r2SCAN+rVV10 with HSE06 band edges gives ZnGeP₂(101) with an Al(110) overlayer (remark: this method failed a lab check: a barrier's change between two metals on one substrate) a Schottky barrier height for electrons of 1.02 eV and a Schottky barrier height for holes of 0.845 eV.

r2SCAN+rVV10 with HSE06 band edges gives Fm-3m Ag(111) on P21/m PbTi3O7(001) (remark: this method failed a lab check: a barrier's change between two metals on one substrate) a Schottky barrier height for electrons of 0.794 eV and a Schottky barrier height for holes of 2.49 eV.

r2SCAN+rVV10 gives P42/mnm RuO2(110) on Pnma CaSc2O4(001) (remark: this method failed a lab check: work of separation) a work of separation per unit area of 0.980 J m-2.

r2SCAN+rVV10 with HSE06 band edges gives the NdN(100)/SnO₂(100) heterojunction (remark: 4f levels left out) a valence band offset of NdN with respect to SnO₂ of 3.57 eV and a conduction band offset of NdN with respect to SnO₂ of 1.21 eV.

r2SCAN+rVV10 with HSE06 band edges predicts that Fm-3m RbCl(100) on R-3m AgScO2(01-12) has a valence band offset of RbCl with respect to AgScO₂ of -1.72 eV and a conduction band offset of RbCl with respect to AgScO₂ of 1.05 eV.

r2SCAN+rVV10 with HSE06 band edges gives the Si₃Ge(110) [diamond structure (100)]/SrTiO₃(100) heterojunction, coincidence cell 2 a valence band offset of Si₃Ge with respect to SrTiO₃ of 2.76 eV and a conduction band offset of Si₃Ge with respect to SrTiO₃ of 0.251 eV.

HSE06 + SOC predicts that In0.375Ga0.625As/In0.1875Al0.1875Ga0.625As on In0.25Al0.75As(001) has a conduction band offset of In₀.₁₈₇₅Al₀.₁₈₇₅Ga₀.₆₂₅As with respect to In₀.₃₇₅Ga₀.₆₂₅As of 0.323 eV, a valence band offset of In₀.₃₇₅Ga₀.₆₂₅As with respect to In₀.₁₈₇₅Al₀.₁₈₇₅Ga₀.₆₂₅As of 0.124 eV, a computed energy gap of In₀.₃₇₅Ga₀.₆₂₅As of 0.764 eV and a computed energy gap of In₀.₁₈₇₅Al₀.₁₈₇₅Ga₀.₆₂₅As of 1.21 eV.

r2SCAN+rVV10 predicts that a RbSmO₂(101̄4)/GaAs(111)B stack has a work of separation per unit area of 1.07 J m-2, a d_min (film–substrate) of 1.82 Å and an interfacial dipole shift of -2.31 eV.